L12 TiZn3 in Pm-3m
functional: SevenNet-l3i5 (machine-learned potential)
GH: 36.36 GPa
polycrystalline Young's modulus (Hill): 97.35 GPa
C11: 132.3 GPa
C12: 84.92 GPa
C44: 48.41 GPa
νH: 0.339

K8SeO3 in Pm-3m
functional: MACE-MPA-0+D3(BJ) (machine-learned potential)
average volume per atom: 25.4 Å3/atom

Fe2Co5Pd3 in P3m1
functional: EAM (force field)
lowest zone-center optical phonon frequency (negative if imaginary): 35.38 cm⁻¹

Ni2AuSb in Fm-3m
functional: MACE-MPA-0 (machine-learned potential)
longitudinal sound speed in the polycrystalline material: 3.525 km/s
transverse elastic wave velocity in the polycrystal: 0.846 km/s
Debye temperature derived from elastic moduli: 116.4 K